First-principles data

| Compound | Symmetry | System | Functional | Remark | Highest phonon wavenumber at q = 0 (without LO–TO splitting) [cm⁻¹] |
|---|---|---|---|---|---|
| Al1 Ti2 W1 | P4₂/mmc | - | EAM (force field) | without LO-TO splitting | 411 |
| Cu1 Ge1 Ti2 | P4/mmm | +0.5% biaxial strain parallel to (001) | optPBE-vdW | without LO-TO splitting | 303 |
| Cd1 Mg2 Te4 Zn1 | P4̄m2 | +3% biaxial strain parallel to (110) | LDA+U | without LO-TO splitting | 291 |
| Cu1 Sn2 | Fm3̄m | - | DFT (PBEsol) | without LO-TO splitting | 133 |
| LuNbO4 | C2/m | - | r2SCAN meta-GGA | without LO-TO splitting | 859 |
| As1 Au1 Sr1 | P6̄m2 | at the lattice parameters of SrAuP | PET-MAD-S 1.6 (machine-learned potential) | without LO-TO splitting | 197 |
| F1 K2 O3 Sb1 | I4mm | - | DFT (PBEsol) | without LO-TO splitting | 686 |
| Ag1 Ba1 K1 Se4 V1 | I4̄ | - | PET-OMat-S (machine-learned potential) | without LO-TO splitting | 312 |
| As7 Ga6 In1 | I4̄m2 | - | r2SCAN meta-GGA | without LO-TO splitting | 279 |
| Cd2 Cu1 In1 Se4 | Cm | (010) plane strained biaxially by +2%, remaining dimensions unchanged | SevenNet-0 (machine-learned potential) | without LO-TO splitting | 175 |
| Ac2 O3 | P3̄m1 | at 4 GPa | r2SCAN meta-GGA | without LO-TO splitting | 432 |
| Ge4 Ni2 Ta1 Ti1 | P4mm | at 10 GPa | HSE06 hybrid DFT | without LO-TO splitting | 320 |
| Ag1 Sb1 Sn1 | F4̄3m | - | DFT (PBEsol) | without LO-TO splitting | 112 |
| Sr1 Y1 Zn2 | Fm3̄m | - | PET-OMat-S (machine-learned potential) | without LO-TO splitting | 142 |
| NiAu2Cu | Pmmm | - | MACE-MPA-0 (machine-learned potential) | without LO-TO splitting | 191 |
| Zr5TaAu2 | P-4m2 | - | DFT (PBEsol) | without LO-TO splitting | 259 |